Computed values

In7GaSe5S3 (P3m1) by r2SCAN50 -> calculated width of the largest electronic gap close to EF 3.338 eV, calculated electronic gap between occupied and empty levels 3.338 eV
Sr2OTe (Cmcm) by HISS -> calculated electronic band gap 2.6 eV
NaInSe2 (R-3m) by DFT-PBEsol -> effective mass of electrons 0.34 m_e
HfZr2S2Te4 (Cm) by optB88-vdW (remark: doubtful: it includes the strain energy of another functional's geometry) -> formation enthalpy -1.3 eV/atom
ScAsTe, (010) film, about 8 Å thick (on the ordered crystal's own axes), with Bi for the outermost As by HSEsol -> calculated electronic band gap 0.0 eV
SnSb2Te4 (R-3m), Se substituting for Sn, 1 in 4 by r2SCAN+rVV10 -> a-axis length 4.330 Å, cell length c 41.46 Å, average distance from the impurity site to the 6 nearest atoms 3.124 Å, relative change in volume per atom -1.934 %
PdNiF6 (R-3), (10-10) surface, 4.3 Å film by DFT-HSE06 (remark: doubtful: the run may have ended in a false, metastable or unconverged electronic or spin state) -> WF 8.8 eV
CuInTe2 (I-42d), Bi substituting for Te, 12.5% Bi by DFT-HSE06 -> calculated width of the largest electronic gap close to EF 0.349 eV, calculated electronic gap between occupied and empty levels 0.000 eV; vs experiment: undoped CuInTe2 (chalcopyrite, I-42d): band gap 0.95 eV (298 K)
ZnBi2F12, O dopant on a F site (site 2 of 6) in a sheet, O doping level: 8.33% by DFT (LDA) (remark: doubtful) -> electron affinity χ 9.5 eV
Cs2NaErF6 (I4/mmm), Rb substituting for Cs, 1 in 6 by DFT-r2SCAN (remark: not the ground state; doubtful: the cell isn't fully relaxed) -> substitution energy E_sub -3.2 eV
LiAg3Cu2P2S8 (C2) by SCAN (remark: doubtful: it includes the strain energy of another functional's geometry) -> enthalpy of mixing ΔH_mix from the Aem2 end members Ag2CuPS4 and Li2CuPS4 -3.870 meV atom⁻¹
BiSb5Se4S2Te3 (P1) by HSE06+D3 -> average distance from Sb to its 6 nearest neighbors 2.950 Å
Pd2Te2SeS, B substituting for Se in a sheet, 1 in 4 by r2SCAN+D3(BJ) -> density of states within about 0.4 eV of the Fermi energy 0.430 states/eV per atom
RbNaCdTeSe (Ama2) by DFT (LDA) (remark: doubtful: it includes the strain energy of another functional's geometry) -> enthalpy of mixing ΔH_mix from the P2/m end members RbNaCdTe2 and RbNaCdSe2 3.840 meV atom⁻¹
Cd6HgS4Se3 (R3m), neutral interstitial S, 42-atom supercell, elemental reference states by MS0 (remark: doubtful: it includes the strain energy of another functional's geometry) -> E_f 1.4 eV
Na5MoNO4 (Cmcm), P dopant on a N site, 1 out of 4 by DFT-r2SCAN -> calculated width of the largest electronic gap close to EF 2.385 eV, calculated electronic gap between occupied and empty levels 2.385 eV